First-principles data

Within r2SCAN+rVV10, Pt at the Ge position in post-perovskite MgGeO3 (Cmcm) (1 of 6 replaced) is found to have a substitutional energy of 3.55 eV. ZnRu7Si8 (Fd-3m) (far pair) was studied in r2SCAN meta-GGA, where its electronic DOS in a window of about ±0.4 eV centered on the Fermi energy equals 0.220 states/eV per atom and its energy change ΔE on forming the pair from isolated defects equals -0.111 eV. Within r2SCAN meta-GGA, TaRh3(0001) (P63/mmc) (6.6 Å thick layer) is found to have a mean nearest-neighbour (NN) spacing of 2.647 Å, a film thickness (nucleus to nucleus) of 4.354 Å and a minimum interatomic distance of 2.613 Å. CdHg2Zn2Te5 (C2) was studied in DFT (PBEsol) (remark: without LO-TO splitting), where its highest Γ-point phonon frequency equals 177 cm^-1. Sb at the P position (site 6 of 6) in In7P6As (Cm) (with 5.56% antimony) was studied in HSE06 hybrid DFT, where its calculated largest gap near EF equals 1.114 eV and its calculated E_LUMO − E_HOMO equals 1.114 eV. Within HISS, Heusler TiPd2Al(1 1 0) (6.6 Å thick layer) is found to have a calculated electronic band gap of 0.00 eV. Ba6PtAs2(0 1 0) (C2/m) (9.2 Å thick layer) was studied in HSE06 hybrid DFT, where its WF equals 2.17 eV. Within WC, a neutral O interstitial in Mo2Rh5Co (Amm2) (32-atom cell, from the pure elements) (remark: doubtful: it includes the strain energy of another functional's geometry) is found to have a formation energy E_f of 0.09 eV. Neutral antisite Nb on the W sublattice (site 3 of 3) in NbW3S5Se3 (P3m1) (36-atom simulation cell) was studied in GFN1-xTB (tight binding), where its electronic DOS in a window of about ±0.4 eV centered on the Fermi energy equals 0.445 states/eV per atom. Within r2SCAN+D3(BJ), La at the Hf position in HfCl2Br2 (P2/c) (1 of 6 replaced) is found to have a substitutional energy of 0.30 eV. Within r2SCAN meta-GGA, the neutral Ag self-interstitial in Na2AgP (Cmcm) (relative to the pure elements, supercell of 32 atoms) is found to have a formation energy E_f of 1.66 eV. LaPt2Zn2(1 0 0) (I4/mmm) (8.0 Å thick layer) was studied in r2SCAN+SOC (remark: doubtful: it includes the strain energy of another functional's geometry), where its surface energy equals 1.30 J/m². The (001) surface of ZrNi4P2 (P42/mnm) (7.1 Å film) was studied in DFT-LDA (remark: doubtful: it includes the strain energy of another functional's geometry), where its surface energy equals 2.46 J/m². The (010) surface of MgCdZnTe3 (Cm) (6.7 Å film) was studied in r2SCAN meta-GGA, where its electron affinity (EA) equals 3.37 eV. V5Mo4Rh(1 1 0) (P4/mmm) (6.4 Å thick layer) was studied in MACE-MPA-0 (machine-learned potential), where its surface energy equals 2.59 J/m². Within r2SCAN+SOC, Cd at the Hg position in MgHgSi2P4 (I-4) (1 of 5 replaced) (remark: doubtful: it includes the strain energy of another functional's geometry) is found to have a substitutional energy of -0.54 eV. Within EV93, the (11-20) surface of RbLi2BiCl6 (R-3) (6.6 Å film) (remark: doubtful: the cells may differ in a second way, such as a distortion that only some of them made, so their differences needn't come from the stated change) is found to have a calculated minimum vertical band gap of 3.838 eV. Within HISS, a (11-20) film of BaMoF6 (about 11 Å thick (on the ordered crystal's own axes), with Cl for the outermost F) is found to have a calculated electronic band gap of 1.58 eV. A neutral N vacancy (site 8 of 8) in Hf3Zr4TiN8 (Cm) (48-atom cell, from the pure elements) was studied in BEEF-vdW (remark: doubtful: it includes the strain energy of another functional's geometry), where its formation energy E_f equals 3.15 eV. Within TM, the (010) surface of HfNb2P (Cmcm) (9.8 Å film) is found to have an electronic DOS in a window of about ±0.2 eV centered on the Fermi energy of 0.852 states/eV per atom. P at the N position in ordered Sc1.5In0.5N (P63/mmc) (with 25% phosphorus) was studied in DFT-LDA, where its electronic DOS in a window of about ±0.4 eV centered on the Fermi energy equals 0.387 states/eV per atom. CsTiTe2 (C2/c) was studied in r2SCAN meta-GGA, where its highest spin magnetic moment among all atomic sites equals 0.968 μB. The neutral F vacancy (next to 1 Li) in Li2CaHfF8 (I-4) (24-atom simulation cell) was studied in vdW-DF, where its total spin moment ms of the cell equals 1 μB. Pt at the Cu position in YbPdCu4 (F-43m) (1 of 16 replaced) was studied in r2SCAN+rVV10, where its substitutional energy equals -1.03 eV.